First-principles data

- MgPdF6 (space group R-3), Na substituting for Mg, 1 in 4: DFT (LDA) net spin moment of the cell 0.961 μB, largest spin moment on one atom 0.125 μB
- anticotunnite lithium sulphide (010), slab thickness = 3.8 Å: HISS ionization potential 5.3 eV
- Ti2Sn (space group P63/mmc), Sb substituting for Sn, 1 in 12: DFT-r2SCAN substitution energy -0.1 eV
- GaCuZr (010) (space group No. 62), slab thickness = 8.3 Å: DFT-HSE06 computed band gap 0.0 eV
- delta′-dititanium nitride, silicon incorporated on the titanium sublattice, substituted fraction x = 1/20: r2SCAN+SOC density of states within about 0.4 eV of the Fermi level 0.470 states/eV per atom
- Ir3Ru3Zr2HfSc3 (space group No. 44): r2SCAN+SOC volume 17 Å³/atom
- Zn2Ag2Ba (100) (space group No. 139), slab thickness = 7.1 Å: DFT-r2SCAN work function 3.2 eV
- Ni7Sc3P4 (space group No. 12), neutral scandium vacancy (16-fold site), vs. pure elements, 28 atoms/cell: rMS-RPBEl (remark: doubtful: it includes the strain energy of another functional's geometry) formation energy 3.9 eV